Calculated properties

Compound, Case, Functional, Remark, Result
"B-doped SiGe (F-43m, 7.3×10²⁰ cm⁻³, 3.12% of Ge sites substituted)", "chemically ordered alloy, periodic neutral impurities, r2SCAN lattice of the undoped host, spin-orbit coupling neglected", TASK on r2SCAN geometries, not checked against measurements, free holes per dopant 1
SiGe (F-43m) with Ga on 6.25% of the Ge sites (1.5×10²¹ cm⁻³), "ordered alloy, periodic array of neutral dopants, at the undoped r2SCAN lattice, no spin-orbit coupling", HSE06 on r2SCAN geometries, not checked against measurements, free holes per dopant 1; calculated undoped host band gap 1.091 eV
"Mg-doped GaAs (F-43m, 6.25% of Ga sites substituted, 1.4×10²¹ cm⁻³)", "periodic dopants in charge state q = 0, undoped lattice parameters from r2SCAN, w/o SOC", r²SCAN, not checked against measurements, free holes per dopant 1
B-doped 3C-SiC (F-43m) with 3.12% of the Si sites substituted (1.5×10²¹ cm⁻³), "periodic dopants in charge state q = 0, undoped lattice parameters from r2SCAN, w/o SOC", HSE06 on r2SCAN geometries, not checked against measurements, free holes per dopant 1; calculated undoped host band gap 2.223 eV
"Al-doped SiGe (F-43m, 3.7×10²⁰ cm⁻³, 1.56% of Ge sites substituted)", "chemically ordered alloy, periodic neutral impurities, r2SCAN lattice of the undoped host, spin-orbit coupling neglected", r²SCAN, not checked against measurements, free holes per dopant 1
"Cd-doped GaAs (F-43m, 8.1×10²⁰ cm⁻³, 3.7% of Ga sites substituted)", "periodic dopants in charge state q = 0, undoped lattice parameters from r2SCAN, w/o SOC", r²SCAN, not checked against measurements, free holes per dopant 1
"Tl-doped SiGe (F-43m, 7.3×10²⁰ cm⁻³, 3.12% of Ge sites substituted)", "chemically ordered alloy, periodic neutral impurities, r2SCAN lattice of the undoped host, spin-orbit coupling neglected", HSE06 on r2SCAN geometries, not checked against measurements, free holes per dopant 1; calculated undoped host band gap 1.091 eV
"Ge:Ga (Fd-3m, [Ga] = 6.8×10²⁰ cm⁻³, 1.56% of Ge sites)", "regularly spaced neutral dopants, constrained to the pristine r2SCAN cell, no SO coupling, CBM assigned to the L point", r²SCAN, not checked against measurements, free holes per dopant 1